Computed values

Formula; System; Theory; Remark; Result
bare Cu(111); "reaction [C3H4F3S]* + HfCl4 → Cl* + [C3H4F3S]HfCl3 at a full inhibitor layer of CF3C2H4SH (bound by CF3C2H4SH → C3H4SF3* + ½ H2; 6.1 per nm²), 1.48 nm² cell, gas at 10 Pa"; transition-state theory on rev-vdW-DF2//r2SCAN+rVV10; "not checked against measurements; a higher saddle may lie on the way; a surface atom is drawn up, over an unknown barrier; an inhibitor lifts off the surface, over an unknown barrier; from a constrained structure, not a true saddle; the products lie above the transition state; the separated products may be too high; with estimated vibrations"; "log10 of the net rate per site in s⁻¹, ignoring competing reactions (150 °C) -25.4; log10 of the net rate per site in s⁻¹, ignoring competing reactions (250 °C) -20.5; log10 of the net rate per site in s⁻¹, ignoring competing reactions (350 °C) -17.2"
bare (110) face of tungsten; "reaction MoF6 → MoF5* + F* at a full inhibitor layer of butylphosphonic acid (bound by BuPO3H2 → PC4H10O3* + ½ H2; 5.4 per nm²), surface cell area 1.48 nm², p = 10 Pa"; transition-state theory on rev-vdW-DF2//r2SCAN+rVV10; "not checked against measurements; each molecule is taken to wait as the bound ion; from a constrained structure, not a true saddle; the adsorbed precursor is ionized, so this holds only at about one per cell; the inhibitors move aside, over an unknown barrier; the top may be a constrained point on the way into the layer; with estimated vibrations"; log10 of the rate constant of the reaction from the adsorbed state in s⁻¹ (400 °C) -4.1
amorphous HfO₂ with 6.7×10¹⁴ OH/cm²; reaction O-H* + Mo(cht)(CO)3 → O-Mo(CO)3(cht·H)* (Mo(cht)(CO)3 = tricarbonyl(cycloheptatriene)molybdenum), surface cell area 1.19 nm²; rev-vdW-DF2//r2SCAN+rVV10; "r2SCAN+rVV10 missed its lab check on barriers; a higher saddle may lie on the way; a lower path may exist; one patch of a glass that a learned potential made"; "activation barrier (from the adsorbed state) 1.67 eV; transition-state energy (relative to the separated reactants) 0.68 eV"
bare TiN(100); "reaction RuCpEt(CO)2 → Ru(C5H5)Et(CO)* + CO* (RuCpEt(CO)2 = dicarbonyl(cyclopentadienyl)(ethyl)ruthenium) at a full inhibitor layer of acetylacetone (enol) (bound by Hacac → C5H7O2* + ½ H2; 3.4 per nm²), less one molecule per cell,, 1.78 nm² cell"; optB88-vdW//r2SCAN+rVV10; "not checked against measurements; its electronic state is in doubt"; reaction energy (from the separated reactants to the adsorbed products) 0.64 eV
H-terminated Ru(0001) with one H atom in every fcc hollow; tricarbonyl(trimethylenemethane)ruthenium adsorbed, surface cell area 1.01 nm²; optB88-vdW//r2SCAN+rVV10; not checked against measurements; molecular adsorption energy (negative if bound) -0.57 eV
amorphous SiO2 with 4.1 OH per nm²; "reaction [C4H9O3P]H* + Ru(EtCp)(dmpd) → [C4H9O3P]Ru(EtCp)* + Hdmpd (Ru(EtCp)(dmpd) = (2,4-dimethylpentadienyl)(ethylcyclopentadienyl)ruthenium) at a full inhibitor layer of butylphosphonic acid (bound by BuPO3H2 + OH* → PC4H10O3* + H2O; 3.4 per nm²), 1.45 nm² cell, gas at 10 Pa"; transition-state theory on rev-vdW-DF2//r2SCAN+rVV10; "not checked against measurements; a higher saddle may lie on the way; an unconfirmed saddle; one patch of a glass that a learned potential made; the separated products may be too high; the slab has a lower form; with estimated vibrations"; "log10 of the net rate per site in s⁻¹, ignoring competing reactions (250 °C) -10.9; log10 of the net rate per site in s⁻¹, ignoring competing reactions (350 °C) -9.3"